KMgIn3 (space group I-4m2, tetragonal) / r2SCAN meta-GGA / ΔH_f: -0.22 eV atom⁻¹
Hf6BeSb2 (space group P-62m, hexagonal) / DFT (PBEsol) / ΔH_f: -0.47 eV atom⁻¹
Zr24Al6C18F (space group P-62m, hexagonal), without spin polarization / r2SCAN meta-GGA / ΔH_f: -0.95 eV atom⁻¹
La2NCl (space group R-3m, rhombohedral) / r2SCAN meta-GGA / ΔH_f: -1.85 eV atom⁻¹
Hg16Cd15PtO16Se16 (space group P1) / r2SCAN meta-GGA / ΔH_f: -0.59 eV atom⁻¹
maldonite (Au2Bi) / r²SCAN+rVV10 / ΔH_f: 0.01 eV atom⁻¹
Mg2Ni4C (space group I4/mmm, tetragonal) / r2SCAN meta-GGA / ΔH_f: 0.07 eV atom⁻¹
Ba8CrRh7F40 (space group P-1, triclinic) / HSEsol / ΔH_f: -2.90 eV atom⁻¹